DFT results

According to DFT-r2SCAN, orthorhombic SrBiCuS2Se (Cmcm) (remark: doubtful) has a direction-averaged hole mass m_h (harmonic mean) of 1.925 m0.

According to TASK, orthorhombic Cu2AlBSe4 (Ama2) has a direction-averaged hole mass m_h (harmonic mean) of 0.395 m0.

At the DFT-r2SCAN level, NiB2SiO6 (R-3) (remark: doubtful) shows a direction-averaged hole mass m_h (harmonic mean) of 4.586 m0.

At the DFT-PBEsol level, LiAgC2 (P-6m2) (-3% biaxial strain in the (0001) plane) shows a direction-averaged hole mass m_h (harmonic mean) of 1.211 m0, a strain energy of 7.624 meV atom⁻¹ and an average in-plane stress (σ_xx + σ_yy)/2 (tensile > 0) of -2.024 GPa.

According to r2SCAN+D3(BJ), rhombohedral carbon diselenide (R-3c) (at 1 GPa) has a direction-averaged hole mass m_h (harmonic mean) of 1.393 m0 and a median photon energy hν for optical transitions of 3.583 eV.

According to mBEEF, tetragonal CsNa2SbSe4 (I-42m) (+1.6% strain along [100], no Poisson relaxation) has a direction-averaged hole mass m_h (harmonic mean) of 3.299 m0, a strain energy of 0.972 meV atom⁻¹ and a σ_uniaxial (tensile > 0) of 0.604 GPa.

At the HSE06+D3(BJ) level, C7H4F2Se (P21/m) (remark: doubtful) shows a direction-averaged hole mass m_h (harmonic mean) of 0.906 m0.

According to DFT-r2SCAN, GaAl6NP6 (Cm) has a direction-averaged hole mass m_h (harmonic mean) of 0.446 m0.